Calculated properties

Within r2SCAN+U, rhombohedral MnZrF<sub>6</sub> (manganese zirconium fluoride) [R-3] (300 K) is found to have a grain-interior phonon thermal conductivity parallel to a at 100 nm grain size of 1.4 W m-1 K-1, a b-axis lattice thermal conductivity of a single 100 nm grain of 1.4 W m-1 K-1 and a lattice thermal conductivity along the c axis within a single 100 nm grain of 1.6 W m-1 K-1.

Ba7Sn(BO3)6 [R-3] (at 300 K) was studied in r2SCAN, where its grain-interior phonon thermal conductivity parallel to a at 100 nm grain size equals 0.99 W m-1 K-1, its b-axis lattice thermal conductivity of a single 100 nm grain equals 0.99 W m-1 K-1 and its lattice thermal conductivity along the c axis within a single 100 nm grain equals 1.1 W m-1 K-1.